Simulation summary

Task: estimate the RPBE//rev-vdW-DF2 result for SiH3OC(CH3)(CHC(CH3)(O)) adsorbed on Si-terminated MnP-type RhSi(011) (axes b < a < c) (remark: the same calculation in rev-vdW-DF2 missed its lab check; a lower, chelated state may have been missed).
Answer: adsorption energy (negative values indicate binding) -0.30 eV and formation energy relative to CH4(g), H2O(g), SiH4(g) and H2(g) 5.91 eV

Q: What does scalar-relativistic r²SCAN give for an isolated neutral Tc–Ru atom pair (lowest state found, φ defined by V(r) = (Z_1Z_2e²/4πε_0r)φ(r)) (remark: not checked against measurements; r2SCAN's free Tc atom has a configuration that isn't the lowest in CCSD(T))?
A: The screening function Φ(R = 1.6 Å) is 0.000168, the screening function Φ(R = 1.8 Å) is -0.000123 and the screening function Φ(R = 2 Å) is -0.000195.

Q: What does PBE0-D3(BJ)//ωB97X-D3(BJ) give for the gas-phase dissociative electron attachment e⁻ + TiCl(OMe) → TiCl⁻ + OCH3 (remark: not checked against measurements)?
A: The thermochemical threshold at 0 K is 3.65 eV.

Q: What does r2SCAN give for an O atom (bonded to 2 In and 1 Ga; 3.51 Å from the defect) at interstitial H (charge -1; as a hydroxyl; nearest metals In at 2.4 Å, Zn at 2.5 Å, In at 2.5 Å, In at 2.8 Å and In at 2.9 Å) in amorphous In-Ga-Zn oxide (In:Ga:Zn = 4:1:1) (remark: not checked against measurements; a learned potential made the glass; metals trap two of the electrons, and in HSE06 such forms are almost never as stable as charge +1; includes a lasting rearrangement of the glass; without the cell's charged background, about 0.2 eV higher per unit of positive charge; with the core hole its sign may differ)?
A: The initial-state O 1s binding energy relative to the average for oxygen in the defect-free film is -0.30 eV and the initial-state O 1s core-level shift (CLS) from the same atom's binding energy in the pristine structure is -0.62 eV.

Task: estimate the B2GP-PLYP-D3(BJ)//ωB97X-D3(BJ) result for the gas-phase dissociation Al(iBu)Cl2 → AlCl2 + iBu (remark: not checked against measurements).
Answer: bond dissociation energy at 0 K 3.36 eV

Q: What does rev-vdW-DF2 give for the band of the antisymmetric C-H stretch of CH3 bonded to N (the lower in wavenumber of 2 such; 5 modes per cell) at the reacting site before the step O-Hf(C5H5)(NMe2)2* → O-HfH(C5H5)(NMe2)* + MeN=CH2 (earlier: HfCp(NMe2)3 binds at O-H and loses NMe2 as HNMe2) on SiO2(101) (α-cristobalite, 4.9 single silanols/nm²) (1.6 nm² supercell) (remark: not checked against measurements)?
A: The IR intensity per cell with the field normal to the surface is 42 km/mol.

Q: What does rev-vdW-DF2//r²SCAN+rVV10 give for the reaction Co(PF3)* + PF3(g) → Co(PF3)2* at the added Co atom (originally bonded to 3 Co) on Co(0001) slab with an adatom (surface unit cell of 1.31 nm²) (remark: not checked against measurements; a state may be metastable)?
A: The ΔE_uptake of the ligand is -1.32 eV.

Task: estimate the r²SCAN+rVV10 result for the band of the bend of NH bonded to two Si (mixed with the antisymmetric Si-N stretch of NH bonded to two Si; 9 modes per cell) on β-Si3N4(0001) with 6.0 Si-H and 6.0 NH per nm² (1.5 nm² cell) (remark: not checked against measurements).
Answer: IR intensity per cell with the field normal to the surface 160 km/mol

Task: estimate the transition-state theory on PBEsol with r²SCAN+rVV10's prefactor result for a single W adatom at a close-packed step of Ag(100) (remark: the same calculation in r2SCAN+rVV10 missed its lab check on barriers; the adatom is metastable, as it's lower once it enters or rearranges the surface).
Answer: hopping rate per path along the step edge, at its foot, at 25 °C 3900 s⁻¹, hopping rate per path along the step edge, at its foot, at 100 °C 220000 s⁻¹, hopping rate per path along the step edge, at its foot, at 250 °C 2.2e+07 s⁻¹ and hopping rate per path along the step edge, at its foot, at 400 °C 2.9e+08 s⁻¹

Q: What does HSE06 on r²SCAN geometries give for an O atom (bonded to 1 In, 1 Ga and 1 Zn; to 1 In, 1 Ga and 2 Zn without the defect; 2.70 Å from the defect) at an O vacancy (charge +2; the missing O was bonded to 3 In and 1 Ga; nearest metals Ga at 2.1 Å, In at 2.4 Å, In at 2.4 Å, In at 2.6 Å and In at 3.1 Å) in low-density amorphous structure of InGaZnO4 at 5.53 grams per cubic centimetre (remark: such values missed their lab check; a learned potential made the glass)?
A: The oxygen-17 quadrupolar coupling C_Q is 3.11 MHz.

Q: What does r²SCAN+rVV10 give for P42/nmc tetragonal Hf0.5Zr0.5O2 containing 6.25% silicon on the metal sites (in-plane lattice fixed to the polar phase's (001) plane at 0% biaxial strain, most stable orientation of this phase, one Hf15Zr15Si2O64 special quasirandom structure) (remark: the tetragonal cell is distorted, and is tetragonal only on average)?
A: The effective number of nearest neighbors of Si is 4.0, the mean bond length at Si sites is 1.667 angstrom, the effective number of nearest neighbors of Hf is 6.1, the mean bond length at Hf sites is 2.110 angstrom, the effective number of nearest neighbors of Zr is 6.5 and the mean bond length at Zr sites is 2.142 angstrom.

Q: What does scalar-relativistic PBE0 give for an isolated pair of neutral Cu and Zr atoms (lowest electronic state found, classical scattering by the repulsive part of the potential, by centre-of-mass energy) (remark: not checked against measurements)?
A: The transport cross section at 100 eV is 3.83 Å², the transport cross section at 300 eV is 2.42 Å², the transport cross section at 1000 eV is 1.38 Å² and the transport cross section at 3000 eV is 0.733 Å².

Q: What does r²SCAN+rVV10 give for o-Hf0.5Zr0.5O2 (Pca2₁, polar) ((111)-oriented film at +3% epitaxial strain, biaxial, one Hf16Zr16O64 special quasirandom structure, uniform switching through the t-phase) (remark: this method missed its lab check; the tetragonal structure is no minimum here, so the path may pass by others; real films switch at far lower fields)?
A: The intrinsic coercive field from the maximum slope of the switching path, forward is 7.3 MV/cm and the intrinsic E_c from the steepest slope of the path (backward) is 7.0 MV/cm.

Q: What does r²SCAN on r²SCAN+rVV10 geometries give for a Hf atom (bonded to 10 C and 2 Cl, and to O of the surface) of intact adsorbed HfCp2Cl2 on non-crystalline Al2O3 carrying 7.2 OH per nm² of surface (adsorbed at an areal density of 0.90/nm²) (remark: one small patch, and a learned potential made the glass; the surface is metastable, as it has a lower form)?
A: The Bader atomic charge q(Hf) in the electronic ground state is 2.27 e, the Hf Bader charge (core-hole state, incl. hole charge) is 2.15 e and the increase in the adsorbate's Bader electron population with the core hole (an overestimate of the charge transfer) is 0.15.

Task: estimate the r2SCAN result for a Zn atom (bonded to 4 O; 3.24 Å from the defect) at an O vacancy holding one H (charge +1; as H on metal; the missing O was bonded to 1 In, 1 Ga and 1 Zn; nearest metals Ga at 1.8 Å, In at 2.0 Å, Zn at 2.8 Å, In at 3.4 Å and Zn at 3.7 Å) in amorphous indium gallium zinc oxide with an atomic ratio of In:Ga:Zn = 5:1:6 (remark: not checked against measurements; a learned potential made the glass; without the cell's charged background, about 0.2 eV higher per unit of positive charge; with the core hole its sign may differ).
Answer: initial-state Zn 1s binding energy relative to the average for zinc in the defect-free film -0.03 eV and initial-state Zn 1s core-level shift (CLS) from the same atom's binding energy in the pristine structure 0.04 eV

Q: What does transition-state theory on optB88-vdW//r²SCAN+rVV10 give for the reaction Ru(dmbd)(CO)3 → C9H9O3Ru* + H* (by C-H scission; Ru(dmbd)(CO)3 = tricarbonyl(2,3-dimethylbutadiene)ruthenium) at a full inhibitor layer of butylphosphonic acid (bound by BuPO3H2 → PC4H10O3* + ½ H2; 5.7 per nm²), less one molecule per cell, on clean Ru(0001) surface (1.57 nm² supercell, gas pressure 10 Pa) (remark: not checked against measurements; from a constrained structure, not a true saddle; the final products' energy is unknown; the reference layer relaxed to a lower form; with estimated vibrations)?
A: The log10(net TOF / s⁻¹) at 150 °C, without competing reactions is -43.4, the log10(net TOF / s⁻¹) at 250 °C, without competing reactions is -35.7 and the log10(net TOF / s⁻¹) at 350 °C, without competing reactions is -30.4.